compound & symmetry & method & density of states within about 0.2 eV of the Fermi level [states/eV per atom] & mean Fermi velocity [10⁵ m/s] & spin polarisation near the Fermi level [%] & largest spin moment on one atom [μB] \\
\hline
1T-VSe2 & P-3m1 & DFT (PBE) & 0.517 & 2.793 & 9.97 & 0.845 \\